Calculated properties

At the GGA-PBEsol level, Y3Cu4Si3Ge in Imm2 shows a formation energy of -0.70 eV per atom.
At the r2SCAN+D3(BJ) level, Zr2Ta2WC5 in C2/m, no. 12 shows a density of states within about 0.4 eV of the Fermi level of 0.262 states/eV per atom.
At the r²SCAN level, RbTe in P-62m, no. 189 shows a formation energy of -1.03 eV per atom.
At the GGA-PBEsol level, a neutral H_i center in RbMnO6I in P312, no. 149 (supercell size: 27 atoms, reference: pure elements) shows a formation energy of -0.69 eV.